an AlSb(110)/SnO2(110) junction was studied in r²SCAN+rVV10, where its ideal work of separation equals 1.27 J m-2, its minimum distance across the interface d_min equals 1.78 Å and its interfacial dipole equals -1.47 eV.
Within r²SCAN+rVV10, a Pd(110)/In2Si2O7(110) junction (remark: this method failed a lab check: work of separation) is found to have an ideal work of separation of 1.59 J m-2.
a hexagonal CdS(10-10)/CaMg2N2(0001) junction, coincidence cell 2 was studied in r²SCAN+rVV10, where its ideal work of separation equals 0.749 J m-2, its minimum distance across the interface d_min equals 2.29 Å and its interfacial dipole equals 2.03 eV.
Within r²SCAN+rVV10, a Na(110)/IrO2(100) junction, coincidence cell 2 is found to have an ideal work of separation of 2.78 J m-2, a minimum distance across the interface d_min of 2.21 Å and a contact potential difference Φ(Na) − Φ(IrO2) of -3.27 eV.
a Na(110)/TiTc(110) junction, coincidence cell 3 was studied in r²SCAN+rVV10, where its ideal work of separation equals 1.32 J m-2, its minimum distance across the interface d_min equals 2.94 Å and its contact potential difference Φ(Na) − Φ(TiTc) equals -1.85 eV.
Within r²SCAN+rVV10, a Ba2ZrO4(001)/MoSe2(0001) junction is found to have an ideal work of separation of 0.422 J m-2, a minimum distance across the interface d_min of 3.44 Å and an interfacial dipole of -0.661 eV.
a LaMg3(110)/Cu(110) junction, coincidence cell 4 was studied in r²SCAN+rVV10, where its ideal work of separation equals 2.47 J m-2, its minimum distance across the interface d_min equals 2.48 Å and its contact potential difference Φ(LaMg3) − Φ(Cu) equals -0.962 eV.
Within r²SCAN+rVV10, a TaNi2(110)/Cu(111) junction is found to have an ideal work of separation of 4.15 J m-2, a minimum distance across the interface d_min of 2.59 Å and a contact potential difference Φ(TaNi2) − Φ(Cu) of -0.0474 eV.
Within r²SCAN+rVV10, Fm-3m Pt(100) on P63/mmc Tl(10-10) is found to have an ideal work of separation of 2.92 J m-2, a minimum distance across the interface d_min of 2.75 Å and a contact potential difference Φ(Pt) − Φ(Tl) of 2.27 eV.
Within r²SCAN+rVV10, a Pm(0001)/Mg(0001) junction is found to have an ideal work of separation of 1.74 J m-2, a minimum distance across the interface d_min of 3.24 Å and a contact potential difference Φ(Pm) − Φ(Mg) of -0.539 eV.
an AuZn(110)/CoPt(100) junction was studied in r²SCAN+rVV10, where its ideal work of separation equals 3.51 J m-2, its minimum distance across the interface d_min equals 2.53 Å and its contact potential difference Φ(AuZn) − Φ(CoPt) equals 0.0897 eV.
a NiSb(10-11)/cubic TaN(100) junction, coincidence cell 2 was studied in r²SCAN+rVV10, where its ideal work of separation equals 2.36 J m-2, its minimum distance across the interface d_min equals 1.92 Å and its contact potential difference Φ(NiSb) − Φ(TaN) equals 1.35 eV.